DFT results

Compound & Space group & System & Theory & Mean lattice thermal conductivity at 300 K by the Boltzmann equation in r2SCAN [W/(m K)] & Lattice thermal conductivity in its worst direction at 300 K by the Boltzmann equation in r2SCAN [W/(m K)] & Ratio of the best direction's lattice thermal conductivity to the worst's at 300 K by the Boltzmann equation in r2SCAN & Mean width of the phonons, as a share of their frequency, at 300 K by the Boltzmann equation in r2SCAN [%] & Share of the lattice thermal conductivity that is tunnelling between modes at 300 K by the Boltzmann equation in r2SCAN [%] \\
\hline
Ag$_2$ZnSiTe$_4$ & I$\bar{4}$, No. 82 & temperature: 300 & Boltzmann equation in r²SCAN & 1.22 & 1.22 & 1.00 & 3.81 & 7.13 \\